{"compound": "LiRhSiTi", "space_group": "F-43m", "system": "temperature: 900, bands: hse06, carriers: holes, doping: 19", "method": "derived from AMSET without the carriers' screening of phonons (r²SCAN's bands fitted to HSE06's, with spin-orbit coupling), and from the phonons' Boltzmann equation (r²SCAN)", "peak figure of merit with holes at 900 K for the lattice scaled from 300 K": 1.07}
{"compound": "Cu2H3Pd2", "space_group": "Cmmm", "method": "GGA-PBEsol", "computed band gap [eV]": 0.00}
{"compound": "CdLu2O4", "space_group": "Fd-3m", "method": "r2SCAN meta-GGA", "computed least direct gap [eV]": 2.53}
{"compound": "AlCoFe4Si4", "space_group": "P4mm", "system": "(112) surface plane", "method": "r2SCAN meta-GGA", "surface energy [J/m2]": 2.07}
{"compound": "Ge2N2O", "space_group": "P63/m", "method": "r2SCAN meta-GGA", "energy of formation [eV/atom]": -0.62}
{"compound": "OF2", "space_group": "Aea2", "method": "the Bethe-Salpeter equation for an X-ray absorption spectrum (on r²SCAN's bands)", "cross-section at the first peak of the O K edge by the Bethe-Salpeter equation [Mb]": 10.47}
{"compound": "γ-indium(III) selenide", "method": "phonons at Γ and the response to a field (r²SCAN+rVV10)", "static permittivity, as AMSET was given it": 12.7, "polar phonon's effective energy [meV]": 23}
{"compound": "Co2O6Ti", "space_group": "P21/c", "method": "r2SCAN meta-GGA", "volume [Å³/atom]": 9.2}
{"compound": "scandium oxybromide", "space_group": "Pnma", "method": "r²SCAN+rVV10", "shear modulus [GPa]": 23.7, "Young's modulus [GPa]": 60.6}
{"compound": "HfN2Zr", "space_group": "P63/mmc", "method": "r2SCAN meta-GGA", "shear modulus [GPa]": 175, "Young's modulus [GPa]": 431}
{"compound": "AlGaLa2O6", "space_group": "R-3", "method": "r2SCAN meta-GGA", "volume [Å³/atom]": 11.3}
{"compound": "RuSb2O6", "space_group": "P42/mnm", "system": "(101) surface", "method": "r2SCAN meta-GGA", "work function [eV]": 4.71}
{"compound": "Ge3Hf2", "space_group": "Pmmn", "method": "r²SCAN+rVV10, from the Fermi surface", "mean plasma frequency [eV]": 4.08}
{"compound": "half-Heusler HfCoBi", "space_group": "F-43m", "system": "(331) surface, no spin", "method": "r²SCAN+rVV10", "remark": "may be polar", "surface energy [J/m2]": 2.03}
{"compound": "tricopper silicide", "space_group": "Pm-3m", "method": "GGA-PBEsol", "volume [Å³/atom]": 11.5}
{"compound": "Cu2S", "space_group": "Cmcm", "experimental value": "Cu2S (chalcocite, P21/c): formation enthalpy -79.5 kJ/mol, or -0.275 eV/atom (298.15 K)", "method": "HSE06 hybrid DFT", "energy of formation [eV/atom]": -0.30}